First-principles data

CaNbBi2O8 (Cmmm), (100) surface, 10.4 Å film by r²SCAN+D3(BJ) -> N(E) within ~0.2 eV of E_F 0.120 states/eV per atom
MgP4Si2Zn (I-4), In incorporated on the Zn sublattice (In_Zn), 1 in every 5 substituted by r2SCAN -> unit-cell edge length a 5.552 Å, unit-cell edge length c 10.44 Å, mean dopant–neighbour distance over the 4 closest atoms 2.554 Å, relative variation of the volume per atom 0.982 %